amorphous In-Zn oxide (In:Zn = 5:1), In atom (bonded to 6 O; 2.96 Å from the defect) at an O vacancy holding two H (charge +2; as one H on metal and a hydroxyl; the missing O was bonded to 3 In; nearest metals In at 1.9 Å, In at 2.2 Å, In at 2.7 Å, In at 3.1 Å and In at 3.3 Å); r²SCAN (remark: such values missed their lab check, which had only other elements; a learned potential made the glass); ¹¹⁵In quadrupolar coupling constant C_Q: 193 MHz; ηQ: 0.55
gas-phase ligand-exchange reaction MoOCl4 + Ga(CH3)3 → MoO(CH3)Cl3 + Ga(CH3)2Cl; transition-state theory with Eckart tunneling on PW6B95-D3(BJ)//ωB97X-D3(BJ) (remark: not checked against measurements; overstated, as the saddle lies below the reactants); log10 of the high-pressure-limit rate constant (cm³ molecule⁻¹ s⁻¹) at 100 °C: -15.0; log10 of the high-pressure-limit rate constant (cm³ molecule⁻¹ s⁻¹) at 200 °C: -15.1; log10 of the high-pressure-limit rate constant (cm³ molecule⁻¹ s⁻¹) at 300 °C: -15.1; log10 of the high-pressure-limit rate constant (cm³ molecule⁻¹ s⁻¹) at 400 °C: -15.1
hydroxylated α-Al2O3(0001) slab bearing 15.3 bridging OH per square nanometer of surface, band of the O-H stretch of hydrogen-bonded OH bonded to two Al and Ru (the lower in wavenumber of 2 such; one mode per cell) at the reacting site after the step O-H* + RuCp2 → O-Ru(C5H5)* + CpH, 1.4 nm² cell; r2SCAN+rVV10 (remark: such values missed their lab check in r2SCAN+rVV10; the product may have lower forms; rough for a hydrogen-bonded group); anharmonic wavenumber estimated from a Morse potential: 3294 cm⁻¹
the reaction Ni(CH2CHCH2)(Cp)* → Ni(CH2CHCH)(Cp)* + H* on Ni-terminated δ-Ni2Si(100) (axes b < a < c); harmonic transition-state theory on rev-vdW-DF2 (remark: this method missed its lab check on barriers; an adsorbate's ring lies on the surface, and has nearly left its metal); lg(k_fwd/s⁻¹) at 200 °C: 9.5; lg(k_fwd/s⁻¹) at 300 °C: 10.0; lg(k_fwd/s⁻¹) at 400 °C: 10.4; log10 of the reverse rate constant in s⁻¹ at 300 °C, per site at unit coverages: 10.5
Si(001)-2×1 with adsorbed H on all spectator sites, band of the rock of GeH3 bonded to Ge (2 modes per cell) at the reacting site after the step Ge2H6(g) → Ge2H5* + H* (at the two atoms of one dimer (bare Si and bare Si)), 2.4 nm² cell; r2SCAN+rVV10 (remark: not checked against measurements; the product may have lower forms); surface-normal component of the infrared intensity per cell: 8.2 km/mol
anatase TiO2, defect pair of nitrogen substituting for oxygen and nitrogen substituting for oxygen, charge -1, spin 1/2, about C1 symmetry, nucleus: O with 3 Ti at 1.89 to 2.02 Å, 2.8 Å from the atom with the most spin; r2SCAN on HSE06 geometries (remark: this charge is never the stable one); quadrupolar coupling constant χ of oxygen-17: -0.76 MHz; spin density integrated over the atom's Voronoi cell: 0.022 electrons
the reaction SiH3CH3* → SiH2CH3* + H* on Si-terminated TaSi2(10-12) precovered with 6.5 I per nm², 1.53 nm² cell; harmonic transition-state theory on RPBE//rev-vdW-DF2 (remark: the barrier may be far too high, as the path may not begin at the reactant's lowest pose; the surface itself rearranges; the layer rearranges into a higher form than its reference, and a lower one may exist; the search may have missed a lower arrangement of the layer; the barrier may be far too high, as the top wasn't joined to the reactant; getting through the layer probably has a higher barrier; no saddle, as the path falls straight to the products); log₁₀ of the reaction probability per gas-surface collision at 300 °C, without blocking by the layer: -23.9
diamond-cubic Ge (space group Fd-3m), C on Ge's site next to interstitial F, at the measured lattice, charge +1, Cs symmetry; HSE06; minimum F-Ge bond distance at the defect in the 64-site cell with one k-point: 1.869 Å; mean bond length d_C–Ge from the defect C to its 2 nearest Ge atoms (64-atom host supercell, 1×1×1 k-mesh): 2.048 Å
Zr at the coincidence interface of Mo(110) with Ru(0001), one solute atom per 1.05 nm², matched at 15:16 surface cells, rotated by 24.7°, Ru strained by 3% and 0.9%; r²SCAN (remark: not checked against measurements; an idealized interface, with no sites tried inside the Ru); energy change on moving the solute from a substitutional site in bulk molybdenum to the ruthenium fracture surface (negative if bound): -0.85 eV
clean Cu(111) surface, surface Cu atom (bonded to H and 9 Cu, and to Si of the adsorbate; level with the adsorbate-free surface's top heavy atom; one of 2 alike) beside intact adsorbed SiH2(NEt2)2, coverage 0.67 per nm²; r2SCAN ΔSCF on r2SCAN+rVV10 geometries (remark: its lab check passed, but had no case like this); EB(Cu 2p3/2) (EF = 0, calibrated to one experimental line): 933.27 eV; Cu 2p3/2 chemical shift referenced to the substrate's own Cu 2p3/2 line: 0.46 eV; initial-state component of the Cu 2p3/2 binding energy shift with respect to the substrate line: 0.62 eV; Cu 2p3/2 final-state shift vs. the substrate line: -0.16 eV
pristine (110) surface of rutile SnO2, ordered monolayer of the phosphonic acid C10H6F17O3P (R-PO(OH)2 → RPO3H* + H*, R = 1H,1H,2H,2H-perfluorodecyl, H* on a surface anion), 1.86 molecules per nm², 2 per cell; rev-vdW-DF2 (remark: this kind of calculation missed its lab check; sensitive to the slab's thickness; such changes were mostly too negative; protons moved, so the layer isn't quite the equation's product); coating-induced vacuum level shift without band bending: -0.04 eV
SiHCl3 adsorbed on Si-terminated PtSi(011) (axes b < a < c) precovered with 3.8 CH2CHCH2 per nm², 1.58 nm² cell; rev-vdW-DF2; d(Cl–Si) in the adsorbate: 2.05 Å; d(Si–H) in the adsorbate: 1.48 Å
N_O defect near the interface between amorphous Al2O3 and the amorphous InGa3Zn2O8 beneath it, 1.1 Å into the amorphous InGa3Zn2O8 from interface 1, at a site bonded to 2 Ga + 1 In; HSE06 (remark: one site in one model); net magnetic moment (spin only) in charge state +1: 0.00 Bohr magnetons; d(N–O), shortest bond of the N atom, q = +1: 1.476 Å; intrinsic atomic orbital charge, N atom, q = +1: -0.64 e
the gas-phase ligand exchange PtCl2(CO)2 + Ga(CH3)3 → Pt(CH3)Cl(CO)2 + Ga(CH3)2Cl; transition-state theory with Eckart tunneling on ωB97M-V//ωB97X-D3(BJ) (remark: not checked against measurements); log10 of the high-pressure-limit rate constant (cm³ molecule⁻¹ s⁻¹) at 100 °C: -20.3; log10 of the high-pressure-limit rate constant (cm³ molecule⁻¹ s⁻¹) at 200 °C: -19.3; log10 of the high-pressure-limit rate constant (cm³ molecule⁻¹ s⁻¹) at 300 °C: -18.5; log10 of the high-pressure-limit rate constant (cm³ molecule⁻¹ s⁻¹) at 400 °C: -18.0
polar Pca2₁ phase of HfO2 with 12.5 cat.% Sc and compensating vacancies on 3.12% of O sites, (111) film at 0% biaxial strain, one quasi-random Hf28Sc4O62 cell, uniform polarization reversal with oxygen crossing the cation planes, through Pbcm; r²SCAN (remark: not checked against measurements); polarization switching barrier: 167.5 meV per formula unit; end-point energy difference of the switching path (final minus initial) at fixed dopant arrangement: 7.2 meV per formula unit; half of the polarisation reversal 2P_s along the c-axis: 70.7 μC/cm2
monoclinic ZrO2, defect pair of magnesium substituting for zirconium and tantalum substituting for zirconium, charge 0, spin 1/2, about C1 symmetry, nucleus: O with 1 Mg at 2.18 Å and 2 Zr at 2.20 to 2.26 Å, with the most spin; r2SCAN on HSE06 geometries (remark: this charge is never the stable one; in a test radical the isotropic part was over 25% off the all-electron value); isotropic part of the ¹⁷O hyperfine tensor: -90.9 MHz; anisotropic ¹⁷O hyperfine coupling constant b (A∥ = a + 2b): -118 MHz